DFT results

We ran r²SCAN on the yttrium nickel indium silicide Y₂Ni₄InSi₃ (space group P4̄m2) and found that its stiffness matrix element C11 is 224 GPa, its stiffness matrix element C12 is 71.1 GPa, its stiffness matrix element C13 is 110 GPa, its stiffness matrix element C33 is 202 GPa, its stiffness matrix element C44 is 66.7 GPa and its stiffness matrix element C66 is 55.3 GPa.
When La2Pt3InGa4 (space group P-4m2) is calculated with r²SCAN, the stiffness matrix element C11 is 164 GPa, the stiffness matrix element C12 is 70.5 GPa, the stiffness matrix element C13 is 98.3 GPa, the stiffness matrix element C33 is 164 GPa, the stiffness matrix element C44 is 42.4 GPa and the stiffness matrix element C66 is 15.9 GPa.